Computed values

inverse perovskite Sc3InN by rMS-RPBEl -> ΔH_f -1.1 eV atom⁻¹
NiCuAl2 (No. 225) by rSCAN -> ΔH_f -0.5 eV atom⁻¹
TiNi5P (No. 123) by vdW-DF-C09 -> ΔH_f -0.5 eV atom⁻¹
SrMg2Si2O7 (No. 44) by MACE-MPA-0 (machine-learned potential) -> ΔH_f -2.9 eV atom⁻¹
Mg2HgZnTe4 (I-42m) by PBEsol -> ΔH_f -0.5 eV atom⁻¹
SrPbSe2 (No. 123) by vdW-DF-C09 -> ΔH_f -1.5 eV atom⁻¹
Ni2Cu2InSn (No. 107) by r2SCAN -> ΔH_f 0.0 eV atom⁻¹
CsBr2 (No. 12) by LAK (remark: doubtful: it includes the strain energy of another functional's geometry) -> ΔH_f -1.5 eV atom⁻¹
Nb2NiRh3Al6 (No. 107) by r2SCAN -> ΔH_f -0.8 eV atom⁻¹
LuScCu2O2S2 (P4mm) by HSE06 -> ΔH_f -2.1 eV atom⁻¹
ordered Mg0.2Hg0.8S0.6Te0.4 (No. 160) by PET-MAD-S 1.6 (machine-learned potential) -> ΔH_f -0.4 eV atom⁻¹
B-V2O5 by r2SCAN+D3(BJ) -> ΔH_f -2.4 eV atom⁻¹ [measured: V2O5 (Pmmn): formation enthalpy = -373 kcal/mol, or -2.31 eV/atom (298 K)]
Ca2CuAuO4 (No. 123) by MACE-MPA-0 (machine-learned potential) -> ΔH_f -1.7 eV atom⁻¹
SrAu2O4 (I41/a) by PBEsol -> ΔH_f -1.2 eV atom⁻¹
Cs3Ag3Sb2 (R-3m) by PET-OMAD-S (machine-learned potential) -> ΔH_f -0.3 eV atom⁻¹
Cu5Bi (No. 12) by r2SCAN -> ΔH_f 0.2 eV atom⁻¹